Calculated properties

Q: What does r²SCAN give for NiAlNO (space group P4/nmm)?
A: The density of states within about 0.2 eV of the Fermi level is 0.366 states/eV per atom, the shear modulus (Hill average) is 48.42 GPa, the Young's modulus (Hill average) is 132.9 GPa, the elastic constant C11 is 336.4 GPa, the elastic constant C12 is 165.3 GPa and the elastic constant C13 is 177.6 GPa.

Q: What does r²SCAN give for the (110) surface plane of YScAuAg (space group P4mm) (film 4.9 angstroms in thickness)?
A: The work function is 3.4 eV.

Task: estimate the SG4 result for the (11-20) surface of V2ZnN (space group R-3m) (7.1 Å film).
Answer: calculated band gap 0.0 eV

Task: estimate the r²SCAN result for the (311) surface plane of tellurium (Te) (space group Pm-3m) (film 10.5 angstroms in thickness) (remark: doubtful: the cells may differ in a second way, such as a distortion that only some of them made, so their differences needn't come from the stated change).
Answer: surface energy 0.2 J/m2

Q: What does r²SCAN give for the (110) surface plane of Sc2PtSn (space group P4/mmm) (film 9.3 angstroms in thickness)?
A: The surface energy is 0.9 J/m2.

Q: What does HSE06 give for a neutral nitrogen-on-aluminum antisite (N_Al) (next to 4 C) in AlNbCN (space group P3m1) (simulation box of 36 atoms)?
A: The density of states within about 0.4 eV of the Fermi level is 0.133 states/eV per atom.

Q: What does r²SCAN give for Lu substituting for Y (17-fold site) in YSi3 (space group I4/mmm) (1 in 8)?
A: The lattice constant a is 7.201 Å, the lattice constant c is 10.82 Å, the mean distance from the doped site to its 17 nearest neighbours is 3.259 Å and the change in volume per atom is -0.682 %.

Q: What does SevenNet-l3i5 (machine-learned potential) give for NbW4 (space group I4/m)?
A: The volume is 16 Å³/atom.

Task: estimate the r²SCAN result for Zr6MoW3 (space group Amm2).
Answer: volume 20 Å³/atom

Q: What does r²SCAN give for Cs2CaCl2I2 (space group I4/mmm)?
A: The electron effective mass is 0.84 m_e.

Q: What does N12 give for CuP3O8 (space group C2/m)?
A: The volume is 13 Å³/atom.

Q: What does rev-vdW-DF2 give for a substitutional iodine impurity at the sulfur site (I_S) (site 1 of 2) in Sn4AsSeS2 (space group P2/m) (substitution level 1/8) (remark: doubtful: it includes the strain energy of another functional's geometry)?
A: The substitution energy is 0.5 eV.

Task: estimate the OFR2 result for a neutral Sb-on-Ga antisite (site 1 of 6) in InGa6P3Sb4 (space group Cm) (42-atom cell, from the pure elements) (remark: doubtful: it includes the strain energy of another functional's geometry).
Answer: formation energy 1.5 eV

Task: estimate the r²SCAN result for Ti substituting for V in V (space group Im-3m) (12.5% Ti).
Answer: lattice constant a 3.015 Å, mean distance from the doped site to its 8 nearest neighbours 2.611 Å and change in volume per atom 3.192 %

Task: estimate the vdW-DF3-opt2 result for a substitutional sulfur impurity at the nitrogen site (S_N) (next to 1 Hf and 5 Zr) in HfZr3N2 (space group Amm2) (substitution level 1/8) (remark: doubtful: it includes the strain energy of another functional's geometry).
Answer: substitution energy 1.4 eV

Task: estimate the PBEsol result for Mg2Cr2O7 (space group C2/m) (remark: without LO-TO splitting).
Answer: highest zone-center phonon 871 cm-1

Q: What does r²SCAN give for CrCo5 (space group Cm) (remark: doubtful)?
A: The formation energy is 0.1 eV/atom.

Task: estimate the SevenNet-l3i5 (machine-learned potential) result for a substitutional cadmium impurity at the sodium site (Cd_Na) (site 2 of 2) in Na2LiScCl6 (space group R3) (substitution level 1/6).
Answer: substitution energy 2.4 eV

Q: What does MACE-MPA-0 (machine-learned potential) give for a substitutional phosphorus impurity at the sulfur site (P_S) (site 2 of 2) in CsScS2 (space group R3m) (substitution level 1/14)?
A: The substitution energy is 2.4 eV.

Q: What does LDA give for Co substituting for Fe in Nb2Fe (space group I4/mcm) (1 in 8)?
A: The density of states within about 0.4 eV of the Fermi level is 1.159 states/eV per atom.

Task: estimate the r²SCAN result for the (311) surface plane of L12 Ni3Fe (film 6.3 angstroms in thickness).
Answer: magnetic moment 1.3 μB/atom

Q: What does AM05 give for the (110) surface of Co2NiAg (space group P4mm) (7.3 Å film) (remark: doubtful: it includes the strain energy of another functional's geometry)?
A: The surface energy is 2.1 J/m2.

Task: estimate the PBEsol result for Ba2Ag2Sn (space group C2/c).
Answer: bulk modulus 40 GPa

Q: What does LAK give for BaMg2AuZn (space group I4mm)?
A: The density of states within about 0.4 eV of the Fermi level is 0.605 states/eV per atom.

Q: What does PET-OMAD-S (machine-learned potential) give for V2WSi2 (space group P4/mbm)?
A: The formation energy is -0.5 eV/atom.

Q: What does r²SCAN give for Ta2Nb2AsP7 (space group P1)?
A: The elastic Debye temperature is 519.7 K.

Task: estimate the HSEsol result for a slab cut parallel to the (110) plane of TiNiCuAl (about 8 Å thick, with iridium in place of the outermost aluminum).
Answer: work function 4.8 eV

Task: estimate the r²SCAN result for Ga5Al3P8 (space group Cm).
Answer: lattice constant a 25.32 Å, lattice constant b 3.864 Å and lattice constant c 6.692 Å

Q: What does PBEsol give for Ti3V2Mo (space group Cmmm) (remark: not the ground state; doubtful: the cell and its end members may not have kept one structure)?
A: The energy of mixing from V5Mo and Ti5Mo in the Cmmm structure is 82.29 meV/atom.

Q: What does PBEsol give for HfTa4C2N2 (space group C2/m)?
A: The volume is 12 Å³/atom.

Task: estimate the HISS result for a free-standing 2D crystal of RaGa2Br6.
Answer: calculated widest gap near the Fermi level 4.947 eV and calculated gap between filled and empty levels 4.947 eV

Q: What does BEEF-vdW give for the (001) surface plane of europium dihydride (EuH2) (space group Pnma) (film 10.4 angstroms in thickness)?
A: The largest spin moment on one atom is 6.652 μB.